| Formula | Space group | Method | Remark | Result |
|---|---|---|---|---|
| Ni6ZnSn | P-6m2 | DFT-r2SCAN | the magnetic order is undecided | net magnetic moment μ 0.00 μ_B/atom |
| CdGe2O5 | P-1 | DFT-r2SCAN | - | compression modulus 139 GPa |
| Rh3CuZn4 | I4/mmm | phonons alone in r2SCAN, at 300 K | - | electronic mean free path ℓ at room temperature from r²SCAN, with any spin–orbit coupling correction included 26.6 nm; intrinsic (phonon-limited) resistivity ρe-ph at room temperature (r²SCAN plus SOC correction, if any) 5.17 μΩ cm |
| LaCoN3 | P21/c | DFT-HSE06 | - | calculated direct gap Eg^dir 0.59 eV |
| Ta2NiRh5 | Pbam | DFT-r2SCAN | - | compression modulus 276 GPa |
| Li4TiS4 | I-42m | DD-RSH-CAM | - | calculated smallest vertical gap relative to the band gap Eg, both from DD-RSH-CAM 0.45 eV |
| ZnCrF5 | C2/c | r2SCAN+U | the magnetic order is undecided | max. atomic moment 2.40 μB; saturation magnetic polarisation Js 0.41 T; ferromagnetic stabilization energy relative to the lowest competing magnetic order 0.0 meV per magnetic atom |
| BaZn2Si2O7 | Cmcm | DFT-r2SCAN | - | shear modulus μ 30 GPa; E 81 GPa |